DFT results

Crystal & Space group & System & Method & Remark & Result \\
\hline
monoclinic La$_2$Pt$_6$Pd$_2$P & Cm, no. 8 & neutral vacancy on the Pt sublattice (8-fold site), 33-atom supercell & DFT (PBEsol) & - & density of states within about 0.4 eV of the Fermi level 0.488 states/eV per atom \\
rhombohedral YScSe$_2$ & R$\bar{3}$m, no. 166 & Te-for-Se substitution, 1-in-14 replacement & OFR2 & - & density of states within about 0.4 eV of the Fermi level 0.575 states/eV per atom \\
cubic Y$_6$Pt$_{13}$Ga$_4$ & Im$\bar{3}$m, no. 229 & Au-for-Pt substitution (next to 6 Y), 1-in-26 replacement & DFT (r2SCAN) & - & density of states within about 0.4 eV of the Fermi level 0.369 states/eV per atom \\
orthorhombic Zr$_5$TiZn$_6$ & Cmmm, no. 65 & neutral vacancy on the Zr sublattice (site 3 of 3), 36-atom supercell & hybrid DFT (HSE06) & - & density of states within about 0.4 eV of the Fermi level 0.498 states/eV per atom \\
monoclinic La$_3$Ni$_8$Sn & Cm, no. 8 & neutral antisite Sn on the Ni sublattice (site 3 of 4), 36-atom supercell & hybrid DFT (HSE06) & - & density of states within about 0.4 eV of the Fermi level 0.496 states/eV per atom \\
Pu5Os3 & C2/c & Hf substituting for Pu (6-fold site), 1 in 20 & AM05 & - & density of states within about 0.4 eV of the Fermi level 2.813 states/eV per atom; spin polarisation near the Fermi level 74.84 %; net spin moment of the cell 90.41 μB; largest spin moment on one atom 4.885 μB \\
NbCr2Se6 & - & neutral Nb-on-Cr antisite in a sheet, 27-atom cell & mBEEF & - & density of states within about 0.4 eV of the Fermi level 0.256 states/eV per atom; spin polarisation near the Fermi level 7.17 %; largest spin moment on one atom 2.873 μB \\
Au3In4Sn2 & I-4m2 & neutral Au vacancy (next to 4 In and 4 Sn), 45-atom cell & hybrid DFT (HSE06) & - & density of states within about 0.4 eV of the Fermi level 0.327 states/eV per atom \\
tetragonal Sr$_8$Pd$_5$Au & I$\bar{4}$, no. 82 & Ag-for-Pd substitution (site 1 of 2), Ag doping level: 20% & r2SCAN+SOC & - & density of states within about 0.4 eV of the Fermi level 0.482 states/eV per atom \\
A15 Ta$_3$Pt & - & - & DFT (r2SCAN) & - & density of states within about 0.4 eV of the Fermi level 0.949 states/eV per atom \\
Y5LuRu4Ni2 & I4/mmm & - & DFT (r2SCAN) & - & density of states within about 0.4 eV of the Fermi level 0.499 states/eV per atom; shear modulus (Hill average) 50.26 GPa; Young's modulus (Hill average) 130.8 GPa; energy of mixing from Y3Ru2Ni and Lu3Ru2Ni in the P4/mmm structure 2.374 meV/atom; Poisson's ratio (Hill average) 0.301; longitudinal speed of sound in a polycrystal 4.632 km/s \\
cubic Pd$_7$Au & Fm$\bar{3}$m, no. 225 & - & HSEsol & - & density of states within about 0.4 eV of the Fermi level 1.138 states/eV per atom \\
ThSi2-type yttrium disilicide & I4$_1$/amd, no. 141 & K-for-Y substitution, K doping level: 25% & rev-vdW-DF2 & - & density of states within about 0.4 eV of the Fermi level 0.379 states/eV per atom \\
CoNi4Cu3 & P2/m & neutral Cu-on-Co antisite, 32-atom cell & HSE12 & - & density of states within about 0.4 eV of the Fermi level 0.229 states/eV per atom; spin polarisation near the Fermi level -17.59 %; net spin moment of the cell 19.94 μB; largest spin moment on one atom 2.257 μB \\
tetragonal Co$_2$ZrSi$_2$ & I4/mmm, no. 139 & Na-for-Zr substitution, 1-in-5 replacement & hybrid DFT (HSE06) & - & density of states within about 0.4 eV of the Fermi level 0.276 states/eV per atom \\
MoVS$_4$ & - & neutral vacancy on the S sublattice (next to 2 Mo and 1 V) in a sheet, 36-atom supercell & DFT (r2SCAN) & - & density of states within about 0.4 eV of the Fermi level 0.417 states/eV per atom \\
triclinic Y$_6$SbP$_2$Se$_3$ & P$\bar{1}$, no. 2 & - & HSE12s & - & density of states within about 0.4 eV of the Fermi level 0.282 states/eV per atom \\
rhombohedral Ca$_4$MgIn$_3$ & R$\bar{3}$m, no. 166 & Si-for-In substitution (14-fold site), 1-in-12 replacement & hybrid DFT (HSE06) & - & density of states within about 0.4 eV of the Fermi level 0.367 states/eV per atom \\
Ta3Nb4CN6 & P3m1 & - & LAK & - & density of states within about 0.4 eV of the Fermi level 0.241 states/eV per atom \\
LaRu2Sb2 & P4/nmm & neutral La vacancy, 30-atom cell & DFT (PBEsol) & - & density of states within about 0.4 eV of the Fermi level 0.653 states/eV per atom \\
SrEuAg2Cu2Ge4 & C222 & - & hybrid DFT (HSE06) & - & density of states within about 0.4 eV of the Fermi level 0.295 states/eV per atom; spin polarisation near the Fermi level 4.00 %; largest spin moment on one atom 6.947 μB; energy of mixing from SrAgCuGe2 and EuAgCuGe2 in the I-4m2 structure 0.474 meV/atom \\
monoclinic CaMg$_5$La$_2$ & C2/m, no. 12 & neutral vacancy on the La sublattice, 32-atom supercell & DFT (PBEsol) & - & density of states within about 0.4 eV of the Fermi level 0.869 states/eV per atom \\
HfTa2TiO8 & Cm & - & BEEF-vdW & - & density of states within about 0.4 eV of the Fermi level 0.272 states/eV per atom \\
tetragonal Ir$_3$Rh & P4/mmm, no. 123 & neutral vacancy on the Ir sublattice (next to 8 Ir and 4 Rh), 32-atom supercell & HISS & - & density of states within about 0.4 eV of the Fermi level 0.675 states/eV per atom \\
NaRuPb2O6 & P21/c & - & hybrid DFT (HSE06) & - & density of states within about 0.4 eV of the Fermi level 0.123 states/eV per atom; spin polarisation near the Fermi level -40.78 %; largest spin moment on one atom 1.480 μB \\
rhombohedral Sr$_3$SbO$_6$ & R$\bar{3}$, no. 148 & Y-for-Sr substitution (site 1 of 2), 1-in-12 replacement & AM05 & - & density of states within about 0.4 eV of the Fermi level 0.722 states/eV per atom \\
trigonal Sc$_3$RuGa$_3$Ge$_2$ & P31m, no. 157 & Lu-for-Sc substitution, 1-in-9 replacement & DFT (r2SCAN) & - & density of states within about 0.4 eV of the Fermi level 0.261 states/eV per atom \\
cubic MgRhPdGa & F$\bar{4}$3m, no. 216 & neutral vacancy on the Pd sublattice, 32-atom supercell & HISS & - & density of states within about 0.4 eV of the Fermi level 0.273 states/eV per atom \\
rhombohedral Sr$_2$Pt$_6$BSb & R$\bar{3}$m, no. 166 & - & rev-vdW-DF2 & - & density of states within about 0.4 eV of the Fermi level 0.316 states/eV per atom \\
tetragonal LaFeSi$_3$ & I4mm, no. 107 & neutral vacancy on the La sublattice, 25-atom supercell & DFT (PBEsol) & doubtful: the average over energy may be far from the value at the Fermi level itself, and can even change the other way & density of states within about 0.4 eV of the Fermi level 0.577 states/eV per atom \\
rhombohedral Pd$_3$AuSb$_8$ & R$\bar{3}$, no. 148 & - & DFT (r2SCAN) & - & density of states within about 0.4 eV of the Fermi level 0.331 states/eV per atom \\
triclinic Ta$_3$W$_3$Mo$_2$ & P$\bar{1}$, no. 2 & neutral antisite Mo on the Ta sublattice (next to 8 W), 32-atom supercell & r2SCAN+SOC & - & density of states within about 0.4 eV of the Fermi level 0.470 states/eV per atom \\